DFT results

Compound	Space group	Case	Functional	Remark	Result
In2SbS2	P-3m1, No. 164	(0001) face	r2SCAN+rVV10	-	surface energy γ 0.1 J m⁻²
CaEr4Sb4Te	I4/mmm	interstitial H	r²SCAN	in a cell of 20 atoms	binding energy of a single interstitial H atom -1.05 eV; relaxation volume Ω_rel of an interstitial hydrogen atom 1.1 Å³
TaPt	P4/mmm, No. 123	(100) face	r²SCAN	-	work function φ 4.4 eV
Mg2Zr6N9	Cmcm, No. 63	-	r²SCAN	-	mass density 5.95 g/cc; energy above the convex hull of competing phases 5 meV per atom; E_coh 6.48 eV atom⁻¹; density of states at the Fermi energy 0.08 per eV per atom